Relaxed structures from a DFT study of a free-standing (101) film of 6 cation layers cut from tetragonal (P42/nmc) HfO2; indexed on a 3.6 × 3.6 × 5.2 Å cell, with 2 H2O taken up on each face, doped with 2 N for O and 1 O vacancy per 45 Å² cell

They can include metastable forms, forms that only their symmetry keeps from distorting, and reference structures, such as a clean host or a free molecule. Many lattices were held, and may come from another functional. Learned potentials proposed many of the starting structures, and made any amorphous part.

A film (8 H, 24 Hf, 2 N and 49 O atoms), relaxed in r2SCAN+rVV10:
83
Lattice="7.1306 0 0 3.5653 6.2695 0 0 0 34" pbc="T T F"
H 1.671 1.662 7.009
H 5.098 0.702 7.319
O 5.773 1.18 7.809
O 2.103 2.022 7.785
H 7.025 0.258 8.055
H 9.043 3.443 8.193
O 4.203 6.066 8.552
O 8.954 4.266 8.799
O 5.326 3.639 9.188
O 3.693 0.165 9.265
Hf 1.86 1.192 9.631
Hf 5.236 1.568 9.73
Hf 7.084 4.456 9.744
Hf 3.607 4.588 9.922
O 7.267 2.243 10.027
O 3.371 2.506 10.322
O 5.364 5.648 10.716
O 9.475 6.077 10.731
O 7.62 4.304 11.645
O 5.328 1.96 11.991
O 1.757 1.64 12.113
O 3.609 4.421 12.096
Hf 3.502 2.476 12.723
Hf 8.957 5.613 12.692
Hf 5.235 5.825 12.71
Hf 7.112 2.572 12.803
O 3.597 0.272 13.189
O 7.074 0.442 13.318
O 5.798 4.037 13.496
O 8.88 3.703 13.727
O 3.949 2.4 14.752
O 5.318 5.958 14.942
O 6.829 2.371 14.969
O 8.947 6.034 15.009
Hf 5.465 3.861 15.52
Hf 3.545 0.496 15.565
Hf 7.182 0.501 15.705
Hf 8.871 3.8 15.785
O 3.642 4.601 16.211
O 1.708 1.77 16.41
N 7.165 4.743 16.365
O 3.939 1.122 17.42
O 6.642 0.389 17.641
O 5.409 3.405 17.713
O 9.071 3.867 17.933
Hf 2.123 1.702 18.518
Hf 3.822 4.618 18.455
Hf 7.15 4.558 18.525
O 5.545 5.894 18.493
Hf 5.367 1.578 18.802
O 7.346 2.474 19.165
N 3.632 2.718 19.509
O 8.32 5.929 19.576
O 3.709 5.355 20.361
O 6.466 4.298 20.646
O 1.849 1.305 20.739
O 5.497 1.66 20.964
Hf 7.359 2.511 21.313
Hf 9.149 5.797 21.488
Hf 3.566 2.302 21.556
Hf 5.327 5.659 21.684
O 9.002 3.765 21.878
O 3.697 0.181 22.177
O 7.194 0.553 22.328
O 4.614 3.839 22.543
O 7.069 2.814 23.361
O 2.755 2.024 23.535
O 9.124 5.657 23.8
O 5.275 5.869 23.94
Hf 8.866 3.637 24.233
Hf 7.06 0.857 24.395
Hf 5.41 3.767 24.405
Hf 3.692 0.344 24.452
O 5.231 1.753 24.77
O 7.148 4.616 25.083
O 3.545 3.874 25.363
O 8.173 2.177 25.597
H 3.466 4.764 25.895
H 1.805 1.695 26.055
O 10.461 6.148 26.203
O 3.094 0.863 26.324
H 3.674 1.482 26.777
H 0.163 0.253 26.991

A film (8 H, 24 Hf, 2 N and 49 O atoms), relaxed in r2SCAN+rVV10:
83
Lattice="7.1306 0 0 3.5653 6.2695 0 0 0 33.9" pbc="T T F"
H 1.675 1.711 6.994
H 5.085 0.745 7.243
O 5.752 1.23 7.736
O 2.094 2.089 7.769
H 7.028 0.329 7.993
H 9.021 3.485 8.145
O 4.202 6.142 8.497
O 8.931 4.324 8.739
O 5.307 3.697 9.108
O 3.669 0.23 9.218
Hf 1.838 1.251 9.621
Hf 5.221 1.627 9.652
Hf 7.06 4.519 9.679
Hf 3.588 4.651 9.848
O 7.234 2.312 9.987
O 3.374 2.568 10.276
O 9.474 6.142 10.639
O 5.345 5.688 10.66
O 7.6 4.384 11.58
O 1.738 1.687 12.006
O 5.299 1.916 11.963
O 3.565 4.484 12.014
Hf 3.473 2.54 12.618
Hf 8.938 5.722 12.606
Hf 7.095 2.63 12.729
Hf 5.225 5.841 12.662
O 3.545 0.324 13.132
O 7.09 0.489 13.268
O 5.738 4.036 13.397
O 8.86 3.756 13.632
O 3.902 2.453 14.682
O 6.854 2.439 14.899
O 5.311 5.932 14.924
O 8.901 6.113 14.912
Hf 3.513 0.57 15.467
Hf 5.389 3.836 15.507
Hf 7.153 0.525 15.624
Hf 8.859 3.766 15.677
O 3.548 4.63 16.059
O 7.178 4.782 16.203
O 1.725 1.78 16.292
O 3.92 1.031 17.335
O 6.661 0.411 17.548
N 5.417 3.426 17.573
O 8.996 3.876 17.794
Hf 3.807 4.601 18.345
Hf 2.089 1.688 18.446
O 5.537 5.902 18.415
Hf 7.093 4.53 18.509
Hf 5.352 1.631 18.683
O 7.36 2.458 19.118
N 3.582 2.707 19.406
O 8.328 5.917 19.491
O 3.726 5.316 20.278
O 6.477 4.297 20.554
O 1.846 1.285 20.668
O 5.485 1.671 20.865
Hf 7.357 2.483 21.247
Hf 9.141 5.786 21.368
Hf 3.561 2.292 21.468
Hf 5.316 5.648 21.612
O 8.994 3.757 21.796
O 3.697 0.167 22.094
O 7.179 0.54 22.237
O 4.624 3.82 22.458
O 7.067 2.797 23.285
O 2.76 2.017 23.443
O 9.122 5.647 23.73
O 5.268 5.86 23.85
Hf 8.864 3.628 24.147
Hf 7.052 0.842 24.315
Hf 5.406 3.753 24.326
Hf 3.692 0.332 24.364
O 5.228 1.741 24.696
O 7.141 4.605 24.997
O 3.541 3.863 25.279
O 8.174 2.164 25.509
H 3.465 4.754 25.814
H 1.805 1.685 25.97
O 10.473 6.137 26.127
O 3.089 0.845 26.238
H 3.674 1.451 26.702
H 0.199 0.235 26.906

A film (8 H, 24 Hf, 2 N and 49 O atoms), relaxed in r2SCAN+rVV10:
83
Lattice="7.1306 0 0 3.5653 6.2695 0 0 0 34" pbc="T T F"
H 1.775 1.635 7.017
H 5.106 0.611 7.326
O 5.778 1.111 7.797
O 2.177 1.991 7.812
H 7.036 0.221 8.057
H 1.944 3.405 8.21
O 4.217 6.029 8.555
O 8.968 4.24 8.801
O 5.306 3.595 9.172
O 3.709 0.12 9.285
Hf 1.864 1.139 9.643
Hf 5.248 1.53 9.715
Hf 7.081 4.397 9.734
O 7.274 2.215 9.928
Hf 3.612 4.556 9.925
O 3.37 2.469 10.352
O 5.385 5.58 10.721
O 9.51 6.064 10.757
O 7.668 4.229 11.622
O 5.351 1.994 11.957
O 1.705 1.581 12.051
O 3.626 4.39 12.117
Hf 3.473 2.415 12.638
Hf 8.951 5.546 12.7
Hf 5.22 5.79 12.713
Hf 7.105 2.537 12.83
O 3.594 0.26 13.1
O 7.059 0.41 13.353
O 5.875 4.045 13.51
O 8.903 3.617 13.712
O 3.997 2.357 14.688
O 6.834 2.359 15.005
O 5.339 5.912 14.969
O 8.89 5.966 14.986
Hf 5.407 3.804 15.512
Hf 3.54 0.538 15.56
Hf 7.165 0.45 15.69
Hf 8.854 3.74 15.775
O 3.592 4.545 16.091
O 7.147 4.707 16.32
O 1.741 1.745 16.359
O 3.998 1.064 17.362
O 6.634 0.318 17.588
O 5.389 3.417 17.626
O 9.055 3.909 17.852
O 5.555 5.866 18.42
Hf 2.077 1.69 18.545
Hf 3.811 4.62 18.461
Hf 7.153 4.508 18.63
Hf 5.399 1.581 18.802
N 7.346 2.455 19.143
N 3.64 2.714 19.468
O 8.37 5.908 19.567
O 3.744 5.34 20.353
O 6.485 4.34 20.646
O 1.909 1.264 20.737
O 5.485 1.654 20.974
Hf 7.378 2.481 21.249
Hf 9.17 5.786 21.494
Hf 3.581 2.297 21.553
Hf 5.347 5.662 21.722
O 9.015 3.752 21.857
O 3.725 0.162 22.193
O 7.214 0.551 22.31
O 4.627 3.835 22.542
O 7.079 2.809 23.356
O 2.775 2.013 23.52
O 9.153 5.648 23.791
O 5.291 5.864 23.942
Hf 8.876 3.626 24.214
Hf 7.078 0.859 24.386
Hf 5.434 3.755 24.402
Hf 3.717 0.338 24.454
O 5.247 1.743 24.774
O 7.17 4.615 25.08
O 3.56 3.86 25.349
O 8.195 2.171 25.586
H 3.48 4.748 25.878
H 1.826 1.69 26.049
O 10.48 6.144 26.19
O 3.108 0.859 26.323
H 3.685 1.48 26.777
H 0.176 0.246 26.983
